| compound | space group | case | functional | remark | result |
|---|---|---|---|---|---|
| silicon-rich hydrogenated amorphous silicon nitride (SiN:H) with 13% H (modelled as Si52N56H16) | - | reaction Si-H + H2O → Si-OH + H2 of one molecule with one Si-H bond, at one 1.49 Å bond picked for a low transition state and for a low product, with the attacked Si bonded to 2 H and 2 N, and the leaving H to 1 Si | transition-state theory on r2SCAN+rVV10 | not checked against measurements; the glass is a bond-switching model; no tunnelling or back reaction | log10 of the attempt frequency in s⁻¹ at 25 °C, including the zero-point energy factor 14.9; log10 of the first-order rate constant in s⁻¹ at 400 °C for a molecule adjacent to the bond 2.8; decadic logarithm of the rate in s⁻¹, normalised per bond, with the dissolved molecules in equilibrium with 1 bar of gas at 400 °C -1.2; log10 of the attempt frequency in s⁻¹ at 400 °C, including the zero-point energy factor 13.3; log10 of the first-order rate constant in s⁻¹ at 900 °C for a molecule adjacent to the bond 6.7; decadic logarithm of the rate in s⁻¹, normalised per bond, with the dissolved molecules in equilibrium with 1 bar of gas at 900 °C 1.6 |
| gaseous OsOF4 | - | name: tetrafluorooxoosmium | B2GP-PLYP-D3(BJ)//ωB97X-D3(BJ) | - | ΔE_elec(triplet − singlet) 0.50 eV |
| GaN | - | Al_i diffusion, path: the lowest for long-range travel within one plane, charge +3 | r2SCAN | not checked against measurements | migration barrier at a hydrostatic volumetric strain of -1.5% 1.373 eV; migration barrier at a hydrostatic volumetric strain of +1.5% 1.139 eV; lowest migration barrier over all orientations with uniaxial stress along [100] giving -1% strain 1.237 eV; lowest migration barrier over all orientations with uniaxial stress along [100] giving +1% strain 1.209 eV |
| quartz (SiO2) | P3221 | C_Si–O_i complex, charge +1, spin 1/2, about C1 symmetry, nucleus: Si with 4 O at 1.61 to 1.62 Å, 2.97 Å from the atom with the most spin | r2SCAN on HSE06 geometries | - | spin density integrated over the atom's Voronoi cell 0.000 electrons |
| Sr-doped monoclinic ZrO2 (P21/c) with Sr on 6.25% of cation sites and charge-compensating vacancies on 3.12% of O sites | - | σ = 0, single SQS configuration, Zr30Sr2O62 | r2SCAN+rVV10 | - | mean Z* of Sr 2.66 e; mean Z* of Zr 5.24 e; mean Z* of O -2.62 e |
| the gas-phase dissociation Al(acac) → Al + acac | - | acac: acetylacetonato | CCSD(T)//ωB97X-D3(BJ) | not checked against measurements | 0 K bond dissociation energy 5.16 eV |
| surface reaction SiH2CH3_ads → CH3_ads + SiH2_ads on Mo5Si3(110), Si termination | - | - | harmonic transition-state theory on RPBE//rev-vdW-DF2 | - | log10 of the forward rate coefficient in s⁻¹ at 200 °C -7.9; log10 of the forward rate coefficient in s⁻¹ at 300 °C -4.4; log10 of the forward rate coefficient in s⁻¹ at 400 °C -1.9; log10 of the reverse rate constant in s⁻¹ at 300 °C, per site at unit coverages 1.2 |
| nitrogen substituting for oxygen near the interface of amorphous SiO2 on amorphous InGaZnO4, model 2 | - | d_int = 3.5 Å (in a-InGaZnO4, from interface #1) | r2SCAN | one site in one model; a metastable level in HSE06; the same calculation in HSE06 missed its lab check | E(+1/0) − E_V, with E_V of amorphous InGaZnO4 0.42 eV; E(0/-1) − E_V, with E_V of amorphous InGaZnO4 0.26 eV |
| two-atom system of uncharged Se and Hg in free space | - | lowest-lying state found, measured from the free-atom dissociation limit | scalar-relativistic r2SCAN | not checked against measurements | interaction potential at an internuclear distance of 1.4 Å 36.03 eV; interaction potential at an internuclear distance of 1.5 Å 22.72 eV; interaction potential at an internuclear distance of 1.6 Å 14.06 eV; interaction potential at an internuclear distance of 1.8 Å 4.779 eV; interaction potential at an internuclear distance of 2 Å 1.065 eV; interaction potential at an internuclear distance of 2.2 Å -0.172 eV |
| 4H-SiC | P63mc | Nb on C's site, 4H polytype, quasi-cubic (k) C site, charge +1, Nb relaxed off the site, no free-carrier scattering, averaged over directions | HSE06 (partly with r2SCAN force constants) + T-matrix and Boltzmann transport | the same calculation in r2SCAN missed its lab check on dopants that give free carriers; the defect's scattering is probably a little low; from a small supercell, whose images affect the defect strongly | κ_L at room temperature with 1 × 10¹⁷ defects/cm³ 467 W m-1 K-1; lattice thermal conductivity at room temperature for a defect concentration of 1 × 10¹⁸ cm⁻³ 433 W m-1 K-1; phonon contribution to the thermal conductivity at room temperature with 1 × 10¹⁹ defects per cm³ 303 W m-1 K-1; κ_L at room temperature with 1 × 10²⁰ defects/cm³ 140 W m-1 K-1 |
| vapor-phase GeF4(NH3) splitting into neutral GeF4 and NH3 fragments | - | - | r2SCAN-D4//ωB97X-D3(BJ) | not checked against measurements | 0 K bond dissociation energy 0.78 eV |
| gas-phase dissociation InMe2(iPr) → InMe2 + iPr | - | - | CCSD(T)//ωB97X-D3(BJ) | not checked against measurements | 0 K bond dissociation energy 2.35 eV |